Mo diffusing along the Σ11 (113)[1-10] STGB of fcc Rh / RPBE (remark: the same calculation in r2SCAN missed its lab check) / segregation energy, E_seg, with respect to the most stable bulk site in Rh (negative for attraction) -0.01 eV
migration of fluorine in the plane of the coincidence interface between Rh(111) and the N-terminated (111) face of TiN, periodic interface cell with 16:13 surface cells, 13.9° between the lattices, TiN strain -0.4% × -0.4% / RPBE (remark: the same calculation in r2SCAN missed its lab check; an idealized interface; metastable, as the host can rebuild around the defect; some host atoms leave their sites in the lowest form) / segregation energy, E_seg, with respect to the most stable bulk site in Rh (negative for attraction) -1.84 eV